Pb2FeH6 in Fm-3m, no. 225
functional: PET-OMat-S (machine-learned potential)
polycrystalline longitudinal elastic wave velocity vl: 2.836 km/s
vt (polycrystal): 0.990 km/s
Debye temperature from elastic constants: 148.9 K

Cs2NaAgF6 in Fm-3m, no. 225
functional: SevenNet-0 (machine-learned potential)
polycrystalline longitudinal elastic wave velocity vl: 3.237 km/s
vt (polycrystal): 1.794 km/s
Debye temperature from elastic constants: 224.8 K

SrCrO2 in P4/mmm, no. 123, lattice fixed to that of SrCuO2
functional: PBEsol
polycrystalline longitudinal elastic wave velocity vl: 6.347 km/s
vt (polycrystal): 3.620 km/s
Debye temperature from elastic constants: 508.8 K

La6GdSe8 in Fm-3m, no. 225
functional: PET-OMat-S (machine-learned potential)
polycrystalline longitudinal elastic wave velocity vl: 3.990 km/s
vt (polycrystal): 2.187 km/s
Debye temperature from elastic constants: 233.8 K

VAl12 in Im-3, no. 204
functional: PET-OMat-S (machine-learned potential)
polycrystalline longitudinal elastic wave velocity vl: 6.898 km/s
vt (polycrystal): 3.856 km/s
Debye temperature from elastic constants: 499.7 K

CrRuIr2 in P4/mmm, no. 123, lattice fixed to that of NbRuIr2
functional: r2SCAN
remark: doubtful
polycrystalline longitudinal elastic wave velocity vl: 5.054 km/s
vt (polycrystal): 3.123 km/s
Debye temperature from elastic constants: 418.2 K

Hf3GaC in Pm-3m, no. 221
functional: PET-OMat-S (machine-learned potential)
polycrystalline longitudinal elastic wave velocity vl: 4.487 km/s
vt (polycrystal): 2.412 km/s
Debye temperature from elastic constants: 308.1 K

TaMnNiRh in I-4m2
functional: PBEsol
polycrystalline longitudinal elastic wave velocity vl: 5.307 km/s
vt (polycrystal): 2.811 km/s
Debye temperature from elastic constants: 396.2 K